Computed values

Calculations on Cl(O) in Ba2 Ni1 O6 U1 (Fm-3m) (site fraction 1/18) with DD-RSH-CAM (remark: doubtful) yield a calculated widest gap near the Fermi level of 3.720 eV.
With HSE06, we obtain for B1 ZnO a calculated widest gap near the Fermi level of 2.657 eV and a calculated gap between filled and empty levels of 2.657 eV. Experiment gives ZnO (hexagonal, P63mc) a band gap of 3.3 eV.
With HSE06, we obtain for Ag1 Bi2 O6 Ru1 (R3) a calculated widest gap near the Fermi level of 1.485 eV, a calculated gap between filled and empty levels of 1.485 eV and a largest spin moment on one atom of 1.745 μB.
Calculations on Sb(i)⁰ in Al3 As1 Ga1 Sb3 (Amm2) (calculated in a cell of 32 atoms) with PBEsol yield a calculated widest gap near the Fermi level of 0.209 eV and a calculated gap between filled and empty levels of 0.000 eV.
With PBEsol, we obtain for V(F)⁰ (site 1 of 2) in Cd4 F6 O1 (P4_2/nmc) (calculated in a cell of 44 atoms) a calculated widest gap near the Fermi level of 1.650 eV and a calculated gap between filled and empty levels of 0.000 eV.
With mBJ, we obtain for ilmenite-type ZnTiO3 (R-3) a calculated widest gap near the Fermi level of 3.916 eV and a calculated gap between filled and empty levels of 3.916 eV. Experiment gives it a band gap of 3.1 eV.
Calculations on Cd1 Cu2 Se2 Si1 Te2 (Fmm2) with HSE06 yield a calculated widest gap near the Fermi level of 1.190 eV and a calculated gap between filled and empty levels of 1.190 eV.
Calculations on Al1 B1 N2 (P-4m2) with HSE06 yield a calculated widest gap near the Fermi level of 3.931 eV and a calculated gap between filled and empty levels of 3.931 eV.
With HSE06, we obtain for Si(P) (site 4 of 4) in As3 In7 P4 (P1) (site fraction 1/8) a calculated widest gap near the Fermi level of 0.734 eV and a calculated gap between filled and empty levels of 0.000 eV.
With vdW-DF-C09, we obtain for Se substituting for Ti in BaTiO3 (Amm2) (1 in 6) (remark: doubtful: the cells may differ in a second way, such as a distortion that only some of them made, so their differences needn't come from the stated change) a calculated widest gap near the Fermi level of 2.630 eV and a calculated gap between filled and empty levels of 2.630 eV. Measurements on undoped BaTiO3 (perovskite, P4mm) find a band gap of 3.3 eV (approximate).
Calculations on S3 Sc2 (C2/c) with HSE06 yield a calculated widest gap near the Fermi level of 1.941 eV and a calculated gap between filled and empty levels of 1.941 eV. As measured, S3 Sc2 (Fddd) has a band gap of 2.78 eV.
Calculations on Sr2SbSnAs (P-1) with r²SCAN+D3(BJ)-ATM yield a calculated widest gap near the Fermi level of 0.510 eV and a calculated gap between filled and empty levels of 0.510 eV.
Calculations on Ga2 Ge1 O5 (Pnnm) with HSEsol yield a calculated widest gap near the Fermi level of 4.399 eV and a calculated gap between filled and empty levels of 4.399 eV.
With PBEsol, we obtain for V(Cl)⁰ (site 3 of 3) in a sheet of Cl7 Nb3 Te1 (calculated in a cell of 33 atoms) (remark: doubtful) a calculated widest gap near the Fermi level of 0.242 eV.
With HSE06, we obtain for F(O) in C2 Mg1 Mn1 O6 (R-3) (site fraction 1/18) a calculated widest gap near the Fermi level of 3.680 eV, a calculated gap between filled and empty levels of 3.680 eV, a net spin moment of the cell of 14 μB and a largest spin moment on one atom of 4.503 μB.
Calculations on V(In)⁰ (site 3 of 4) in Al1 As2 In2 P1 (P3m1) (calculated in a cell of 48 atoms) with r²SCAN+D3(BJ)-ATM yield a calculated widest gap near the Fermi level of 0.702 eV.
With PBE0, we obtain for Hg(Zn) (site 2 of 2) in Cd2 S5 Zn3 (C2) (site fraction 1/9) a calculated widest gap near the Fermi level of 3.148 eV and a calculated gap between filled and empty levels of 3.148 eV.
With r2SCAN, we obtain for Ag4 As4 K5 Na2 Sr1 (P1) (widely separated impurity pair) a calculated widest gap near the Fermi level of 1.147 eV and a calculated gap between filled and empty levels of 0.000 eV.
With HSE06, we obtain for In1 N7 Sc4 Y2 (C2/m) a calculated widest gap near the Fermi level of 1.527 eV and a calculated gap between filled and empty levels of 1.527 eV.
With DD-PBE0, we obtain for a neutral Y-on-In antisite (site 2 of 2) in KYIn2Br6 (R3) (30-atom cell) a calculated widest gap near the Fermi level of 2.166 eV, a calculated gap between filled and empty levels of 1.484 eV, a net spin moment of the cell of 2 μB and a largest spin moment on one atom of 0.582 μB.
Calculations on a neutral O interstitial in Na2B2Se7 (P-1) (44-atom cell) with LDA yield a calculated widest gap near the Fermi level of 1.368 eV and a calculated gap between filled and empty levels of 1.368 eV.
Calculations on a neutral Se vacancy (next to 4 Zn) in HgZn3S3Se (R3m) (48-atom cell) with mBEEF yield a calculated widest gap near the Fermi level of 1.161 eV and a calculated gap between filled and empty levels of 1.161 eV.
Calculations on V(Zn)⁰ in Ga2 S2 Te2 Zn1 (P1) (calculated in a cell of 35 atoms) with PBEsol0 (remark: doubtful) yield a calculated widest gap near the Fermi level of 1.753 eV.
With HSE06, we obtain for Ta substituting for S in CaSO4 (P6422) (1 in 6) a calculated widest gap near the Fermi level of 6.062 eV, a calculated gap between filled and empty levels of 0.515 eV, a net spin moment of the cell of 1 μB and a largest spin moment on one atom of 0.240 μB.